{"formula": "MoPt2Ge3", "sg": "Pmc21", "xc": "PET-MAD-S 1.6 (machine-learned potential)", "ΔH_f [eV atom⁻¹]": -0.35}
{"formula": "ordered Si0.5Ge0.5BiTe3", "sg": "P31m, trigonal", "xc": "BEEF-vdW", "ΔH_f [eV atom⁻¹]": -0.18}
{"formula": "Ba3NiRu2Ir3Sb4As2", "sg": "C2, monoclinic", "xc": "r²SCAN+rVV10", "remark": "doubtful: it includes the strain energy of another functional's geometry", "ΔH_f [eV atom⁻¹]": -0.60}
{"formula": "NaLa2TlSe2S2", "sg": "P2/m, monoclinic", "xc": "DFT-HSE06", "ΔH_f [eV atom⁻¹]": -1.80}
{"formula": "Mg2Au3Bi", "sg": "P4/mmm, tetragonal", "xc": "optB88-vdW", "remark": "doubtful: it includes the strain energy of another functional's geometry", "ΔH_f [eV atom⁻¹]": -0.38}
{"formula": "ordered Cs0.5Rb0.5CaH3", "sg": "Fm-3m, cubic", "xc": "DFT-r2SCAN", "ΔH_f [eV atom⁻¹]": -0.50}
{"formula": "Mo2AlC", "sg": "R3m, rhombohedral", "xc": "DFT-HSE06", "remark": "doubtful: it includes the strain energy of another functional's geometry", "ΔH_f [eV atom⁻¹]": -0.18}
{"formula": "ordered In0.75Al0.25Sb0.5As0.5", "sg": "Amm2, orthorhombic", "xc": "MS-PBEl", "ΔH_f [eV atom⁻¹]": -0.18}